First-principles data

crystal; space group; system; functional; result
NaNbN2; R-3m; (10-11) surface, ending in half a plane of Na over N, from the bulk band edges; hybrid DFT (HSE06); CBM depth below vacuum 2.12 eV
4H-SiC; P63mc; Al on Si's site next to F on C's site; hybrid DFT (HSE06); "Eb (energy released on pairing) for EF at the VBM 2.03 eV; Eb (energy released on pairing) for EF at midgap 1.47 eV; Eb (energy released on pairing) for EF at the CBM 1.07 eV; Eb (energy released on pairing) for neutral defects 4.17 eV"
monoclinic HfO2; -; aluminum incorporated on the hafnium sublattice adjacent to aluminum incorporated on the hafnium sublattice; DFT (r2SCAN); (0/2-) thermodynamic transition level above the valence band edge 0.94 eV
cubic GaAs; -; tin incorporated on the gallium sublattice adjacent to selenium incorporated on the arsenic sublattice; DFT (r2SCAN); (2+/0) thermodynamic transition level above the valence band edge 0.82 eV